## one Cu atom adsorbed on two Ni monolayers grown pseudomorphically on Ru(0001)
GGA-PBEsol results
remark: the added element's arrangement is assumed
nearest Ni neighbor distance in the transition-state geometry of the most favorable hop: 2.28 Å
adatom height at the transition state of the easiest hop, relative to the clean surface's outermost atom: 1.47 Å
Bader charge at the transition state for the most favourable hop: 0.01 e
magnitude of the adatom's Hirshfeld magnetic moment (spin only) at the easiest hop's transition state: 0.02 Bohr magnetons

## single Ga adatom on the Ni(111) surface
RPBE results
nearest Ni neighbor distance in the transition-state geometry of the most favorable hop: 2.38 Å
adatom height at the transition state of the easiest hop, relative to the clean surface's outermost atom: 1.98 Å
Bader charge at the transition state for the most favourable hop: 0.33 e
magnitude of the adatom's Hirshfeld magnetic moment (spin only) at the easiest hop's transition state: 0.12 Bohr magnetons